Calculated properties

PBEsol run on ScPb2SbO6 in #123, P4/mmm ordering, 67% unlike pairs finished: energy difference ΔE with respect to the Fm-3m ordered configuration = 41.39 meV/atom